Computed values

- TiO<sub>2</sub> (anatase) (101) surface, clean before treatment, with O loss of 0.9 atoms/nm² compensated by 2 Br per lost O, 1.16 nm² supercell: r2SCAN+rVV10 energy of the slab's highest occupied electronic state, with the vacuum level at zero -7.31 eV, CBM of the slab vs. vacuum -5.46 eV